{"formula": "ordered Hf0.5Zr0.5O2", "sg": "Pc, no. 7", "case": "Y-Ga pair (Y_Hf–Ga_Hf), long-range-ordered alloy", "xc": "PBE0", "association energy (Ga_Hf (q = 0) + Y_Hf (q = -1) → (Ga_Hf-Y_Hf) (q = -1), positive means attraction) [eV]": 0.17, "association energy (Ga_Hf (q = -1) + Y_Hf (q = -1) → (Ga_Hf-Y_Hf) (q = -2), positive means attraction) [eV]": -0.06}
{"formula": "Sr2Cr0.25Al0.75TaO6", "sg": "Fm-3m", "case": "random alloy", "xc": "r2SCAN+U", "formation enthalpy [eV per atom]": -3.40}
{"formula": "MgSiAsP", "sg": "I212121, no. 24", "case": "interstitial H atom, optimal growth conditions for forming the defect", "xc": "r2SCAN with HSE06 band edges", "formation energy with the Fermi level at midgap [eV]": 1.38}
{"formula": "LaY3O6", "sg": "C2, no. 5", "case": "(20-1) surface plane, LaO2 termination above Y2O, from the bulk band edges", "xc": "r2SCAN", "IP [eV]": 4.90}